Calculated properties

missing O atom with added H near the Al₂O₃-on-Ga-terminated-GaAs(001) interface, 0.1 Å into the amorphous Al2O3 from interface 1, the upper cation-terminated (001) face of GaAs against Al2O3 by HSE (remark: one site in one model; shallow levels aren't counted; includes a wider rearrangement of the stack; its depth differs with its charge) -> stable charge with the Fermi level at the VBM of GaAs 3 e, stable charge with the Fermi level at the CBM of GaAs -1 e